Calculated properties

Within r²SCAN, Co2Ni2GaSb (P-6m2, #187) (remark: doubtful: it includes the strain energy of another functional's geometry) is found to have a ΔHf of 0.0 eV/atom. CdHgZn3Te5 (R3m) was studied in r²SCAN, where its cell volume per atom equals 31 Å3/atom. Within rev-vdW-DF2, W3S2Se2Te2 (P3m1, #156) (external pressure of 0.5 GPa) is found to have a cell volume per atom of 21 Å3/atom. Within GGA-PBEsol, BeTe (F-43m) (-2.4% uniaxial strain along [110]) is found to have a CBM effective mass of 0.33 mₑ. Within SevenNet-l3i5 (machine-learned potential), Ba6IrO (P-31m, #162) (remark: without LO-TO splitting) is found to have a highest Γ-point phonon frequency of 211 cm⁻¹. Within optPBE-vdW, ZrTi2Pd5 (Imm2, #44) is found to have a N(E) within ~0.4 eV of EF of 0.752 states/eV per atom. Within GGA-PBEsol, Co6BGa2 (P-62m, #189) (ferromagnetic) is found to have a cell volume per atom of 11 Å3/atom. MgLuNi4 (F-43m) was studied in r²SCAN, where its ΔHf equals -0.4 eV/atom. MgSc5Mn3Ni3 (Imm2, #44) was studied in HSE, where its N(E) within ~0.4 eV of EF equals 0.303 states/eV per atom, its spin polarisation near the Fermi level equals 75.34 % and its largest atomic spin magnetic moment equals 4.425 μB. MoTaS4 (Pmmn, #59) was studied in r2SCAN+SOC, where its N(E) within ~0.4 eV of EF equals 0.423 states/eV per atom. LaLu5N6 (C2/m) was studied in HSE (remark: doubtful), where its calculated band gap equals 1.0 eV. UCo2 (Fd-3m, #227) was studied in r²SCAN, where its magnetic moment per atom equals 0.3 μ_B/atom. Within r2SCAN+rVV10, Zr6WSb2 (P-62m, #189) is found to have a cell volume per atom of 22 Å3/atom. Within optPBE-vdW, Ru2NiAl (P4/mmm) is found to have a bulk modulus B of 220 GPa. PdHF6 (C2/m) was studied in rev-vdW-DF2, where its cell volume per atom equals 12 Å3/atom. Ti3VWN5 (R3m, #160) was studied in TM (remark: doubtful: it includes the strain energy of another functional's geometry), where its ΔHf equals -1.3 eV/atom. Within vdW-DF3-opt2, 6R-TaSe2 is found to have a N(E) within ~0.2 eV of EF of 0.637 states/eV per atom. Within GGA-PBEsol, Ti4Mn3Ru (Pmmm) (-1.6% biaxial strain in the (001) plane) is found to have a N(E) within ~0.2 eV of EF of 0.937 states/eV per atom, a spin polarisation near the Fermi level of -30.01 %, a largest atomic spin magnetic moment of 0.700 μB, a strain energy of 6.629 meV per atom and a mean biaxial stress (tension positive) of -4.965 GPa. Within r2SCAN+rVV10, MnTaSe3 (P21/m, #11) (external pressure of 2 GPa) is found to have a calculated band gap of 0.0 eV. Within EAM (force field), MoTa2W5 (Pm, #6) is found to have a cell volume per atom of 16 Å3/atom. Within PET-OMat-S (machine-learned potential), KHfTe2 (R3m, #160) (remark: without LO-TO splitting) is found to have a highest Γ-point phonon frequency of 170 cm⁻¹. Within r²SCAN, C4H12Cl2CoN20 (P4nc, #104) (external pressure of 8 GPa) (remark: doubtful) is found to have a harmonic mean of the directional hole effective masses of 1.144 mₑ. Within LDA+U, C8H12Cl4N4O2V2 (P-1, #2) (external pressure of 2 GPa) is found to have a largest atomic spin magnetic moment of 1.006 μB. L10 PtMn ((100) plane strained biaxially by +2%) was studied in GGA-PBEsol (remark: doubtful: the run may have ended in a false, metastable or unconverged electronic or spin state), where its N(E) within ~0.4 eV of EF equals 0.613 states/eV per atom.